| Formula | Symmetry | Theory | Result |
|---|---|---|---|
| BaHfN2 (barium hafnium nitride) | P4/nmm | Boltzmann equation in r2SCAN | proportion of κ_L due to wave-like phonon tunnelling at 300 K (Boltzmann equation, r2SCAN) 2.93 %; lattice thermal conductivity anisotropy ratio κ_max/κ_min at 300 K (BTE, r2SCAN) 1.80; minimum over directions of the lattice thermal conductivity κ_l at 300 K from r2SCAN Boltzmann transport 4.21 W m-1 K-1; mean relative phonon linewidth at 300 K (BTE, r2SCAN) 1.72 %; directionally averaged lattice thermal conductivity κ_L at 300 K from the r2SCAN phonon BTE 6.44 W m-1 K-1 |
| AgMg2AlSe4 (silver magnesium aluminum selenide) | I-42m | Boltzmann equation in r2SCAN+rVV10 | proportion of κ_L due to wave-like phonon tunnelling at 300 K (Boltzmann equation, r2SCAN) 3.88 %; lattice thermal conductivity anisotropy ratio κ_max/κ_min at 300 K (BTE, r2SCAN) 1.06; minimum over directions of the lattice thermal conductivity κ_l at 300 K from r2SCAN Boltzmann transport 2.50 W m-1 K-1; mean relative phonon linewidth at 300 K (BTE, r2SCAN) 2.00 %; mean phonon thermal conductivity κ_ph at 300 K calculated using r2SCAN with van der Waals corrections 2.6 W m-1 K-1 |